* MgZrN2 (space group #166): r²SCAN magnetic moment 0.0 μB per atom
* RbZnBi (space group #194): r2SCAN+rVV10 magnetic moment 0.0 μB per atom
* TiWP2 (space group #44): r²SCAN magnetic moment 0.0 μB per atom
* ordered ReSe0.5S1.5 (space group #2): r²SCAN magnetic moment 0.0 μB per atom